DFT results

Sr₂GdO₄(100) slab (Pbam, no. 55), 6.1 Å thick film | HSE06 hybrid DFT (remark: doubtful: the cells may be in different spin or electronic states, so their differences needn't come from the stated change) | ionisation energy: 5.23 eV
Sn₃Si₄Ge₇ (R3, no. 146) | HSE06 hybrid DFT | computed max. energy gap near EF: 0.985 eV | computed occupied-unoccupied gap: 0.985 eV
HfPt₃Pd₄(010) slab (Immm, no. 71), 9.9 Å thick film | rev-vdW-DF2 | electron work function: 5.14 eV
In₂GaAl₃As₆ (P31m, no. 157), neutral aluminum on the arsenic site (next to 1 Al, 1 Ga and 2 In), supercell of 36 atoms | HSE06 hybrid DFT (remark: doubtful) | total magnetic moment per cell: 0.500 μB | largest atomic spin magnetic moment: 0.069 μB
6R-calcium disilicide(112̄0) slab (R3̄m, no. 166), 7.7 Å thick film | MACE-MPA-0 (machine-learned potential) | specific surface energy: 0.87 J/m²
CaNiPN (P4/nmm, no. 129) | PBEsol+DMFT | largest paramagnetic-state d-shell local moment at long times: 0.002 μB | largest unscreened (instantaneous) d-shell local moment: 0.824 μB | quasiparticle mass renormalization: 1.046
Y₃Au₂Ge₄ (C2/m, no. 12) | PET-OMat-S (machine-learned potential) | shear modulus (VRH average): 39.65 GPa | Young's modulus (Voigt–Reuss–Hill average): 102.5 GPa | Poisson's ratio from the Hill-averaged bulk and shear moduli: 0.293 | polycrystalline longitudinal sound velocity: 4.081 km/s | S-wave velocity of the polycrystalline material: 2.210 km/s | elastic Debye temperature θD: 263.6 K
TeSeF (P1̄, no. 2) | DFT-LDA (remark: doubtful: it includes the strain energy of another functional's geometry) | E_form: -0.87 eV per atom